We ran a mean-field microkinetic model on RPBE//rev-vdW-DF2 (worse than guessing on published processes) on thermal ALD of MoSi2 on Si-terminated hexagonal MoSi2(10-11) from MoF5, then SiCl4, then H2 (doses: 10 Pa for 2 s then 100 Pa for 10 s then 100 Pa for 10 s, with 5 s purges) (remark: this model missed its lab check; saturation is unsure, as dense layers rebuild the surface; self-limited growth, off the film's composition) and found that its net growth per cycle (GPC) of Mo at 400 °C is 0.24 atoms/nm² and its net growth per cycle (GPC) of Si at 400 °C is 0.00 atoms/nm².

We ran a mean-field microkinetic model on rev-vdW-DF2 (worse than guessing on published processes) on thermal atomic layer deposition of Mo on Mo(111) from MoO2I2 and CH3OH, with MoO2I2 dosed first (doses: 10 Pa for 2 s then 100 Pa for 10 s, with 5 s purges) (remark: this model missed its lab check; a real surface may go on oxidising; no growth of Mo, with solid MoO2 favoured; that may be false, as this functional puts deposition too far uphill) and found that its net growth per cycle (GPC) of Mo at 100 °C is 0.00 atoms/nm² and its net growth per cycle (GPC) of Mo at 200 °C is 0.00 atoms/nm².

When the thermal ALD cycle MoBr4 → purge → SiH3N(CH3)2 → purge for Mo5Si3 on the Si-terminated (110) surface of Mo5Si3 (doses: 10 Pa for 2 s then 100 Pa for 10 s, with 5 s purges) is calculated with a mean-field microkinetic model on rev-vdW-DF2 (worse than guessing on published processes) (remark: this model missed its lab check; growth from the precursor alone may be false; some by-products' volatility is assumed; by-products leave only because the model's crowding weakens their binding; self-limited growth, off the film's composition, with solid C favoured; the outcome rests on a by-product's vapour pressure, which is very unsure), the net growth per cycle (GPC) of Mo at 400 °C is 0.20 atoms/nm² and the net growth per cycle (GPC) of Si at 400 °C is 0.41 atoms/nm².